Calculated properties

r2SCAN+rVV10 run on hydrogen-terminated silicon (100)-(2×1) with one hydrogen atom at each end of every dimer, band of the bend of SiH bonded to three Si (8 modes per cell) at the reacting site after the step Si-H* + MoOCl4 → Si-MoOCl3* + HCl, supercell cross-section 1.2 nm² (remark: the product may have lower forms) finished: harmonic vibrational frequency of the band's lowest mode = 598 cm⁻¹, position of the band's highest-lying mode in the harmonic approximation = 653 cm⁻¹
CCSD(T)//ωB97X-D3(BJ) run on dissociative electron capture by gaseous NbF4Cl to give NbF3Cl + F⁻ (remark: not checked against measurements) finished: thermodynamic threshold (T = 0 K) = 1.81 eV
r2SCAN+rVV10//rev-vdW-DF2 run on O2 adsorbed on Ru(0001) already carrying 5.9 Cl adatoms per square nanometre, cell cross-section 1.02 nm^2 (remark: the same calculation in rev-vdW-DF2 missed its lab check on clean surfaces) finished: ΔE_ads (negative for stable adsorption) = -1.71 eV
LAK on r2SCAN geometries run on amorphous In-Ga-Zn oxide (In:Ga:Zn = 3:2:1), Ga atom (bonded to 4 O; 3.22 Å from the defect) at interstitial H (charge +1; as a hydroxyl; nearest metals Ga at 2.4 Å, In at 2.5 Å, In at 2.8 Å, In at 2.9 Å and In at 3.0 Å) (remark: such values missed their lab check; a learned potential made the glass) finished: ⁷¹Ga quadrupolar coupling constant C_Q = 11.3 MHz